MgCdZn2O4 (P3m1) / PBE / lattice constant a: 3.362 Å / lattice constant c: 10.97 Å
Mn1 Nb1 P2 (P-3m1), (10-10) face, 5.6 Å film / PBEsol / density of states within about 0.2 eV of the Fermi level: 0.759 states/eV per atom / spin polarisation near the Fermi level: -26.43 % / largest spin moment on one atom: 2.615 μB